compound & symmetry & case & functional & remark & d(Ti–B) for the 3 closest B atoms [Å] & Ti–B stretching force constant for the 3 nearest B neighbors [eV/Å²] & Ti–B distance (4th nearest B atom) [Å] & bond-stretching force constant k between Ti and its 4th closest B atom [eV/Å²] & d(Ti–N) for the 3 closest N atoms [Å] & Ti–N stretching force constant for the 3 nearest N neighbors [eV/Å²] \\
\hline
BN & F-43m & interstitial Ti, neutral & DFT (PBEsol) & from a small supercell, whose images affect the defect strongly & 1.89 & 19.9 & 1.89 & 26.4 & 1.91 & 17.0 \\